Formula  Space group  Functional  Remark  ΔE_f [eV/atom]
Cd₃Se₂Te  C222, no. 21  PBEsol  -  -0.50
Au₃PSe₄  Pmn2₁, no. 31  r2SCAN  -  0.02
Ga₂Al₄P₃As₃  P4̄m2, no. 115  LDA  -  -0.49
SnPt2S2TeSe3  Cm  HSE06+D3(BJ)  -  -0.52
ScInN2  R3m  rSCAN  doubtful: it includes the strain energy of another functional's geometry  -0.97
Ca₂ReNi₂  C2/m, no. 12  LDA  doubtful: it includes the strain energy of another functional's geometry  0.09
ordered Mg₀.₅Hg₀.₅O  C2/c, no. 15  SevenNet-0 (machine-learned potential)  -  -1.47
VZrTa₂Ge₂  I4mm, no. 107  PET-MAD-S 1.6 (machine-learned potential)  -  -0.40